First-principles data

| Formula | Symmetry | Functional | Remark | Result |
|---|---|---|---|---|
| Mn3PtAs | P-4m2, No. 115 | TM | doubtful: the cell isn't fully relaxed | D(E) averaged from about 0.4 eV below to about 0.4 eV above EF 0.612 states/eV per atom; largest atomic spin magnetic moment 3.617 μ_B |
| Ba4Zn3AgGe4 | I-42m, No. 121 | DFT (PBEsol) | - | D(E) averaged from about 0.4 eV below to about 0.4 eV above EF 0.363 states/eV per atom; Hill shear modulus 20.54 GPa; E_VRH 51.05 GPa; C11 76.58 GPa; C12 3.84 GPa; C13 23.86 GPa |
| Co3NiSi8 | Pm-3m, No. 221 | hybrid DFT (HSE06) | - | D(E) averaged from about 0.4 eV below to about 0.4 eV above EF 0.250 states/eV per atom |
| TaTi2Co9 | P-3m1, No. 164 | v2-sregTM | - | D(E) averaged from about 0.4 eV below to about 0.4 eV above EF 1.113 states/eV per atom |
| Mg3Y2Mn | P4/mmm, No. 123 | AM05 | - | D(E) averaged from about 0.4 eV below to about 0.4 eV above EF 0.986 states/eV per atom; spin polarization near EF -12.23 %; largest atomic spin magnetic moment 3.605 μ_B |
| TiPdGe | P-62m, No. 189 | HSEsol | - | D(E) averaged from about 0.4 eV below to about 0.4 eV above EF 0.343 states/eV per atom |
| rock-salt ScS | - | r2SCAN-L | - | D(E) averaged from about 0.4 eV below to about 0.4 eV above EF 0.562 states/eV per atom |
| BaRhSi3 | Fmm2 | LAK | - | D(E) averaged from about 0.4 eV below to about 0.4 eV above EF 0.394 states/eV per atom |